Simulation summary

compound  symmetry  system  functional  remark  result
amorphous InGaZnO₄ slab bearing 6.9 OH per square nanometer of surface  -  band of the antisymmetric Zn-O stretch of O bonded to Al and two Zn (one mode per cell) at the reacting site after the step O-AlCl2* + H2O → O-AlCl(OH)* + HCl (earlier: AlCl3 monomer binds at O-H and loses Cl as HCl), 1.2 nm² surface cell  rev-vdW-DF2  one small patch, and a learned potential made the glass; the product may have lower forms  mean length of the stretching bonds 1.951 Å
m-WO₃(001), clean surface  -  etch step CHF3(g) → CHF2 (on 1 O) + F (on 1 W) (CHF3 breaking its C-F bond), 1.08 nm² supercell  r2SCAN+rVV10  not checked against measurements; a lower path may exist  activation barrier (from the adsorbed state) 1.60 eV; transition-state energy (relative to the separated reactants) 1.05 eV; reverse barrier 1.57 eV; overall barrier (largest rise from any state to a later one) 1.60 eV
encounter complex in the gas-phase protolytic reaction of HfCl₄ with CH₃SH yielding Hf(CH₃S)Cl₃ and HCl  -  2S+1 = 1  PBE0-D3(BJ)//ωB97X-D3(BJ)  not checked against measurements  enthalpy at 298 K relative to the separated reactants -59.5 kJ/mol
cleavage of Si(C(CH₃)₃)(OH)₂-OSiH₃ at its Si-O bond by H₃PO₄ in water, as a cluster model for a low-k film or a silane monolayer  -  3 extra explicit H2O, [etchant] = 1 M, associative pathway  ωB97M-V/C-PCM//B3LYP-D4  this method missed its lab check; the change with temperature is unreliable  log10 of the Eyring rate per bond in s⁻¹ (80 °C, 1 mol/L of etchant) -4.3; log10 of the Eyring rate per bond in s⁻¹ (160 °C, 1 mol/L of etchant) -3.2
bare α-Al2O3(0001)  -  reaction Ta(NMe2)5 → Ta(NMe2)4* + NMe2* (dissociative adsorption), 1.37 nm² cell  RPBE//r2SCAN+rVV10  not checked against measurements  adsorption energy before reaction (negative if bound) 0.24 eV; reaction energy (from the separated reactants to the product) -1.17 eV; reaction energy (from the separated reactants to the product, at the best site found) -1.19 eV
fivefold site of GaF₃(01-12)  -  reaction Ga* + 3 F* + 3 Hacnac(g) → Ga vacancy + Ga(acnac)3(g) + 3 HF(g) (acnac = 4-iminopent-2-en-2-olate) at a top Ga atom (originally bonded to 5 F), 2.01 nm² supercell  rev-vdW-DF2//r2SCAN+rVV10  r2SCAN+rVV10 missed its lab check on which materials etch  overall reaction energy per atom removed 3.22 eV
diamond cubic Si  Fd-3m  N on Si's site next to Sb on Si's site, in its lowest form at each charge  DD-r2SCAN  -  relaxation volume (charge 0) -11.1 Å³; slope of the formation energy with tensile biaxial strain in the (001) plane (charge 0) 87 meV/%; slope of the formation energy with tensile strain under uniaxial stress along [110] (charge 0, minimum over orientations) -37 meV/%; slope of the formation energy with tensile strain under uniaxial stress along [110] (charge 0, maximum over orientations) 118 meV/%
RuSi  Pm-3m  interstitial Br, another low site, Br takes a site of Si and pushes that atom out, Br next to 8 Ru and 7 Si, host Si displaced off the lattice sites, 0.13 Å from the nearest ideal Si site  DFT-r2SCAN  not checked against measurements; the small cell strains the interstitial, raising its energy  relative energy (above r2SCAN's most stable site, which has Br next to 2 Si and 4 Ru, host Si displaced off the lattice sites; without zero-point energy) 0.20 eV